Computed values

## InCo2Sc8 (space group C2/m)
DFT-r2SCAN results
magnetic moment: 0.00 μB per atom

## OsSrNa2Cl8 (space group P2/m)
r²SCAN+rVV10 results
volume: 26.2 Å³ per atom